First-principles data

When Mn replacing Ti in anatase (titanium(IV) oxide) (charge -2, spin 5/2, about D2d symmetry, nucleus: Mn with 6 O at 2.05 to 2.19 Å, part of the defect and with the most spin) is calculated with r²SCAN on HSE06 geometries (remark: transition-metal guests' couplings missed their lab check; the orbital term is left out, and may be large), the isotropic ⁵⁵Mn HFC a_iso is -130 MHz and the axial hyperfine constant b(⁵⁵Mn) (A∥ = A_iso + 2b) is 1.42 MHz.